First-principles data

* aqueous cleavage of the Si-O bond of Si(OH)3-OB(OH)3⁻ (a cluster model of borosilicate glass) by two HF, explicit solvation by 3 extra waters, 1 molar etchant in preassociated form, associative channel: ωB97M-V/SMD//B3LYP-D4 (remark: this method missed its lab check) electronic energy of the entrance-channel complex relative to the separated-reactant asymptote -89.6 kJ/mol, electronic energy of the first saddle point (Si–F bond formation) measured from the separated reactants -52.3 kJ/mol, electronic energy of adduct IM1 with respect to the separated reactants -59.3 kJ/mol, relative electronic energy of TS2 (H transfer, separated reactants as zero) -37.5 kJ/mol, E$_{elec}$ rel. to isolated reactants (2nd intermediate, adduct) -79.6 kJ/mol, third-step (Si–O bond scission) transition-state electronic energy relative to the reactants at infinite separation -78.1 kJ/mol
* C on O's site with added H near the interface of amorphous HfO2 on amorphous InGaZnO4, 0.9 Å into the amorphous InGaZnO4 from interface 1: r2SCAN (remark: one site in one model; the glass itself may hold the carrier; the passivant doesn't stay bonded at the defect; includes a wider rearrangement of the stack; an unsure charge correction; its depth differs with its charge; the same calculation in HSE06 missed its lab check) thermodynamic charge-state transition energy (+7/+5) measured from the valence band top of amorphous InGaZnO$_4$ 0.70 eV
* gaseous SnCl3I, name: trichloroiodotin: G0W0@ωB97X-D3(BJ)//ωB97X-D3(BJ) (remark: not checked against measurements) negative of the energy of occupied level 8 relative to vacuum, counted from the highest, degenerate levels grouped 22.2 eV, negative of the energy of occupied level 9 relative to vacuum, counted from the highest, degenerate levels grouped 25.3 eV, negative of the energy of occupied level 10 relative to vacuum, counted from the highest, degenerate levels grouped 26.0 eV
* monoclinic hafnium oxide in P2$_1$/c, #14, W–vacancy complex (WHf–VO), charge 0, spin 1, on the O site with 4 Hf at a mean 2.20 Å, about C1 symmetry, nucleus: Hf with 7 O at 2.04 to 2.25 Å, 3.4 Å from the atom with the most spin: DD-PBE0 on HSE06 geometries spin density integrated over the atom's Voronoi cell 0.007 electrons
* amorphous InGaZnO_x (In/Ga/Zn molar ratio 1/3/2), O atom (of a hydroxyl; neighbours Zn at 2.00 Å (which has 4 O), Ga at 2.14 Å (5 O), In at 2.46 Å (6 O); H at 0.970 Å; 0.97 Å from the defect) at interstitial H (charge -1; as a hydroxyl; nearest metals Zn at 2.7 Å, Ga at 2.7 Å, Ga at 2.9 Å, In at 2.9 Å and Ga at 3.2 Å): r2SCAN (remark: such values missed their lab check; a learned potential made the glass; metals trap two of the electrons, and in HSE06 such forms are almost never as stable as charge +1) ¹⁷O QCC (C_Q) -6.41 MHz, asymmetry η$_Q$ of the quadrupole coupling tensor 0.30
* gallium nitride (GaN), As–B complex (AsN–BGa), net spin moment: 0 μB for charge +2, 1 μB for charge +1: r2SCAN (remark: one charge would lose its carrier to a band; such values missed their lab check) ħΩ (charge +2, +2/+1 configuration coordinate) 27 meV, ΔE$_{rel}$ at q = +1, initial geometry q = +2 1.85 eV, Huang-Rhys parameter for charge state +1, from the relaxed geometry of charge state +2 44, ħΩ (charge +1, +2/+1 configuration coordinate) 40 meV, 0 K emission peak width (FWHM) for capture of a CBM electron by the +2 charge state 0.50 eV
* zinc telluride (ZnTe), H interstitial ($\mathrm{H_{i}}$), net spin moment: 0 μB for charge +1, 1 μB for charge 0: HSE06 (remark: one charge is never the lowest (negative U); such values missed their lab check) ΔE$_{rel}$ at q = +1, initial geometry q = 0 0.72 eV, Huang-Rhys parameter for charge state +1, from the relaxed geometry of charge state 0 36, ħΩ (charge +1, +1/0 configuration coordinate) 20 meV, ΔE$_{rel}$ at q = 0, initial geometry q = +1 0.72 eV, Huang-Rhys parameter for charge state 0, from the relaxed geometry of charge state +1 36, ħΩ (charge 0, +1/0 configuration coordinate) 20 meV
* a-In-Ga-O (cation ratio In:Ga = 3:1), In atom (bonded to 5 O; 2.94 Å from the defect) at an O vacancy holding two H (charge +2; as one H on metal and a hydroxyl; the missing O was bonded to 3 In and 1 Ga; nearest metals Ga at 2.0 Å, In at 2.1 Å, In at 2.2 Å, In at 2.4 Å and In at 3.6 Å): LAK on r2SCAN geometries (remark: such values missed their lab check, which had only other elements; a learned potential made the glass) nuclear quadrupole interaction constant C_Q(¹¹⁵In) 229 MHz
* Si$_2$N$_2$O/Si(001) interface, Si dangling bond (backed by two N and one O) with added F (charge 0; 3.2 Å into the amorphous Si2N2O from the interface; nearest its centre are F at 0.8 Å, Si at 0.8 Å and O at 1.9 Å) in a stack: PBEsol on HSE06 geometries (remark: atoms' shifts narrowly missed their lab check; one small model of the interface) initial-state O 1s binding energy shift due to the defect, for a single atom 3.0 Å from the defect centre -0.28 eV, initial-state O 1s binding energy shift due to the defect, for a single atom 3.1 Å from the defect centre 0.00 eV, initial-state Si 2p core-level shift (CLS) in binding energy due to the defect for a single atom at 3.1 Å from its centre (lower in value of 2 inequivalent sites there) -0.03 eV, defect-induced ΔE$_B$(Si 2p) (initial state, one atom 3.1 Å from the defect center, higher of 2 distinct values there) 0.05 eV, initial-state Si 2p binding energy shift due to the defect, for a single atom 3.2 Å from the defect centre 0.02 eV, initial-state Si 2p binding energy shift due to the defect, for a single atom 3.4 Å from the defect centre 0.12 eV
* amorphous In-Ga-Zn oxide (In:Ga:Zn = 1:2:1), Zn atom (bonded to 4 O; 3.82 Å from the defect) at interstitial H (charge +1; as a hydroxyl; nearest metals Ga at 2.5 Å, In at 2.7 Å, In at 3.0 Å, Zn at 3.0 Å and Ga at 3.1 Å): r2SCAN (remark: such values missed their lab check; a learned potential made the glass) ⁶⁷Zn C_Q -22.4 MHz, asymmetry η$_Q$ of the quadrupole coupling tensor 0.73
* the reaction Ir(CH2CHCH2)(CO)3(g) + 7/4 O2(g) → Ir(s) + CH2CCH2(g) + 3 CO2(g) + 1/2 H2O(g): ωB97M(2) with measured sublimation enthalpies (remark: the same calculation in ωB97M-V missed its lab check) reaction enthalpy at 298 K -6.73 eV
* BAs (F-43m) with O on 6.25% of the As sites (2.3×10²¹ cm⁻³), periodic array of neutral dopants, at the undoped r2SCAN lattice, site symmetry mm2, no spin-orbit coupling: TASK on r2SCAN geometries (remark: not checked against measurements; the valence band edge is ill-defined) computed centre of gravity of the lowest majority-spin impurity band in the gap above the valence-band edge 0.11 eV, computed bottom of the lowest majority-spin impurity band in the gap, above the valence band edge -0.10 eV, computed top of the lowest majority-spin impurity band in the gap above the valence band edge 0.27 eV, electron filling of the lowest-lying majority-spin impurity band within the bandgap 100 %, O weight of the lowest majority-spin impurity band in the band gap 6 %, O-neighbor share of the lowest majority-spin in-gap impurity band 46 %
* diamond cubic Si in Fd-3m, Au on Si's site next to Sb on Si's site, charge +1, spin 1/2, about Cs symmetry, nucleus: Si with 4 Si at 2.35 to 2.36 Å, 3.77 Å from the atom with the most spin, mean of 2 alike: HSE06 (remark: the ground state is unsure; the isotropic part lacks core polarization) ²⁹Si A-tensor principal component of least magnitude -13.0 MHz, intermediate-magnitude principal value of the ²⁹Si hyperfine tensor -13.6 MHz, largest-magnitude principal component of A(²⁹Si) -27.2 MHz
* V_N–H pair near the Si$_3$N$_4$/GaN heterointerface on the polar faces, Si$_3$N$_4$/GaN interface 1, gallium-polar (0001) orientation of the GaN, 3.9 Å into the GaN: r2SCAN (remark: one site in one model; not checked against measurements) detachment energy of hydrogen as a free atom, with the charge state staying at +1 1.56 eV, detachment energy of hydrogen as a free atom, with the charge state staying at 0 2.48 eV, detachment energy of hydrogen as a free atom, with the charge state staying at -1 1.93 eV, binding energy with respect to free atomic hydrogen for a Fermi level at the GaN conduction-band edge (positive means favourable) 2.48 eV
* amorphous Ga-Zn oxide (Ga:Zn = 2:1), O atom (bonded to 3 Ga; 3.66 Å from the defect) at an O vacancy holding two H (charge +2; as one H on metal and a hydroxyl; the missing O was bonded to 2 Ga and 2 Zn; nearest metals Ga at 1.9 Å, Zn at 1.9 Å, Ga at 2.4 Å, Zn at 2.5 Å and Zn at 3.3 Å): LAK on r2SCAN geometries (remark: such values missed their lab check; a learned potential made the glass) ¹⁷O QCC (C_Q) 4.76 MHz
* RuCl4* → RuCl3* + Cl* on Al/Ru-terminated RuAl(110): harmonic transition-state theory on optB88-vdW//rev-vdW-DF2 (remark: the same calculation in rev-vdW-DF2 missed its lab check on barriers; it probably has a faster way to split) log₁₀ of the forward rate constant k$_f$ (s⁻¹) at 200 °C 7.7, log₁₀ of the forward rate constant k$_f$ (s⁻¹) at 300 °C 8.6, log₁₀ of the forward rate constant k$_f$ (s⁻¹) at 400 °C 9.3, log10 of the reverse rate constant in s⁻¹ at 300 °C, per site at unit coverages 11.2, log10 of the fraction of gas-phase collisions with the surface that lead to reaction at 300 °C 0.0